Formula	Case	Functional	⟨Z*⟩ of Zr [e]	⟨Z*⟩ of O [e]
tetragonal polymorph of ZrO2 (P42/nmc)	clamped to the polar phase's (101) plane at 0% biaxial strain, in its own lowest orientation	r2SCAN+rVV10	5.45	-2.72